Simulation summary

AgScBaS2Se (Cmcm) / optB88-vdW / orientationally averaged effective hole mass (harmonic average) 0.542 m0
Ba2AuCu (Amm2) / OFR2 (remark: doubtful: it includes the strain energy of another functional's geometry) / enthalpy of formation -0.36 eV atom⁻¹
In2Ag3Ge (P6/mmm) / DFT (r2SCAN) / calculated band gap 0.00 eV
RhAl5 (P4/mmm) / DFT (r2SCAN) / phonon resistivity ρ_ph perpendicular to c at T = 300 K 7.066 micro-ohm cm / c-axis electron-phonon resistivity at 300 K 10.23 micro-ohm cm / electron-phonon mass enhancement parameter λ 0.386 / electron mean free path λ (300 K) 13.58 nm
Cu4ZnGe2 (P4/mmm) / PET-OMat-S (machine-learned potential) / V/N 14.4 Å³ per atom
Ca4AsSeSCl (I-4m2) / DFT-PBEsol (remark: without LO-TO splitting) / highest optical phonon frequency at Γ 226 cm-1
RuTaAs (F-43m) / MGGAC / calculated E_g^dir 1.627 eV
SnLa4Se3 (I4/mmm), +1.6% uniaxial strain along [100], other dimensions held / DFT-PBEsol / lowest zone-centre optic mode frequency (negative when imaginary) 64.09 cm-1
YNaSSe (R3m) / DFT-PBEsol / V/N 23.5 Å³ per atom
Zn2CdSeTe2 (P3m1) / DFT (r2SCAN) / enthalpy of formation -0.60 eV atom⁻¹
ZnLa3O (Pm-3m) / HSE12s / calculated band gap 0.00 eV
ordered NaBeP0.5As0.5 (P-6m2) / DFT (r2SCAN) / enthalpy of formation -0.56 eV atom⁻¹
TiTaSb (I4/mmm) / DFT (r2SCAN) / V/N 19.4 Å³ per atom
zinc-blende CdSe, +3% uniaxial strain along [110], other dimensions held / optB86b-vdW / strain energy 5.656 meV atom⁻¹ / uniaxial stress σ (positive in tension) 2.055 GPa
Rh2Ru7 (P-31m) / hybrid DFT (HSE06) / enthalpy of formation 0.09 eV atom⁻¹
ordered Ga0.5Al0.5As0.5Sb0.5 (Pmm2), -0.5% biaxial strain in the (001) plane / DFT-PBEsol (remark: without LO-TO splitting) / highest optical phonon frequency at Γ 346 cm-1
Cu2NiCa (R3m) / LAK / electronic density of states near the Fermi level (within about 0.2 eV) 0.425 states/eV per atom / average electron speed at the Fermi level 5.871 10⁵ m/s
CuNiZrSi2 (I-4m2), +1.2% uniaxial strain along [100] / DFT-PBEsol (remark: without LO-TO splitting) / highest optical phonon frequency at Γ 511 cm-1
AgInSn2 (P4/mmm) / SCAN+rVV10 (remark: doubtful: it relaxed to a cell whose proportions differ from the given one's by over 8%) / electronic density of states near the Fermi level (within about 0.2 eV) 0.358 states/eV per atom / average electron speed at the Fermi level 10.62 10⁵ m/s
Cs6OS2 (P-3m1) / optPBE-vdW / electron effective mass 0.35 m0
WVCN (Pmn2_1), on the lattice of NbWCN / HSEsol / electronic density of states near the Fermi level (within about 0.2 eV) 0.077 states/eV per atom
ordered Hg0.2Zn0.8Te (R3m), at 1 GPa / hybrid DFT (HSE06) / lattice parameter a 4.371 Å / cell parameter along the c axis 53.69 Å / volumetric mass density 6.169 g/cm3 / average nearest-neighbor distance 2.658 Å / d_min(Zn–first shell) 2.637 Å / longest Zn–X distance (X = first-shell neighbor) 2.664 Å
NaBHfO4 (I-4), on the lattice of NaBTiO4 / hybrid DFT (HSE06) (remark: without LO-TO splitting) / highest optical phonon frequency at Γ 965 cm-1
PbGe5Si2 (P3m1) / DFT (LDA) / electronic density of states near the Fermi level (within about 0.2 eV) 0.137 states/eV per atom